Calculated properties

compound; system; theory; remark; Bader charge of C (ground state) [e]; Bader charge of C (with the core hole, counting its charge) [e]; adsorbate's gain of Bader electrons with the core hole (which overstates the charge transfer)
hydroxylated α-Al2O3(0001) slab carrying 15.3 bridging OH groups per square nanometer of surface; "C atom (in C3H7Cl2Si; bonded to 2 H, C and Si) of the adsorbed product of the step O-H* + Si(nPr)Cl3 → O-Si(nPr)Cl2* + HCl, coverage = 0.73/nm2"; r2SCAN on r2SCAN+rVV10 geometries; the product may have lower forms; -0.72; -1.40; 0.11
amorphous SiO2 bearing 4.1 fluorine atoms per square nanometer; "C atom (in C2H6Al; bonded to 3 H and Al; one of 2 alike) of reacted AlMe3 (split into C2H6Al (on F and O) and CH3 (on Si)), coverage = 0.69/nm2"; r2SCAN on r2SCAN+rVV10 geometries; "one small patch, and a learned potential made the glass; the surface is metastable, as it has a lower form; other products may be lower"; -0.70; -1.36; 0.08
bare Ru(0001); "C atom (in C4H10AlO; bonded to H, O and 2 C) of reacted AlMe2(OiPr) (split into C4H10AlO (on Ru) and CH3 (on Ru)), coverage 0.99 per nm²"; r2SCAN on r2SCAN+rVV10 geometries; other products may be lower; 0.54; -0.56; 0.54
bare Mo(110); "C atom (bonded to H, 2 C and Hf; C-C 1.42 to 1.47 Å, C-Hf 2.47 Å) of intact adsorbed HfCp2Me2, coverage 0.89 per nm²"; r2SCAN on r2SCAN+rVV10 geometries; "partly dissociated, with a bond stretched by over 18%; at best metastable, as a reacted form is lower"; -0.24; -1.28; 0.86